{"formula": "Pd₃Cu", "sg": "Cmmm", "xc": "PET-OMAD-S (machine-learned potential)", "volume per atom [A^3/atom]": 13.8}
{"formula": "CoNiSi4", "sg": "C2/m", "case": "-1.5% biaxial strain in the (010) plane", "xc": "PET-OMAD-S (machine-learned potential)", "volume per atom [A^3/atom]": 12.4}